At the GGA-PBEsol level, orthorhombic NbTi3 (Amm2, No. 38) shows a cell volume per atom of 16.8 Å³/atom.
According to HISS+SOC, ZnGa2Se2S2 (C2) has a cell volume per atom of 22.2 Å³/atom.